ZnTe (R-3m), sheet, 3 layers by PBEsol+D3(BJ) → theoretical direct gap Eg,dir 0.793 eV [measured: bulk ZnTe (F-43m): band gap = 2.26 eV (bulk)]
Ca5MgS6(010) surface (C2/m), 5.9 Å thick film by DFT-LDA → theoretical direct gap Eg,dir 1.404 eV
Na4SnSe4 (P-421c), (101) surface, 10.8 Å film by vdW-DF3-opt1 → theoretical direct gap Eg,dir 1.688 eV
FrLiMgTe2(100) surface (I-4m2), 6.9 Å thick film by HSE (remark: doubtful: the cells may differ in a second way, such as a distortion that only some of them made, so their differences needn't come from the stated change) → theoretical direct gap Eg,dir 2.072 eV
Tl2HgSe2 (Pbam) by HISS → theoretical direct gap Eg,dir 1.657 eV
Na2Cu2ZrS4 (C2/m) by HSE12s → theoretical direct gap Eg,dir 0.914 eV
Rb2LiAlH6(110) surface (Fm-3m), 11.3 Å thick film by HISS → theoretical direct gap Eg,dir 3.659 eV
Li2NiO3 (C2/m) by HSE → theoretical direct gap Eg,dir 3.201 eV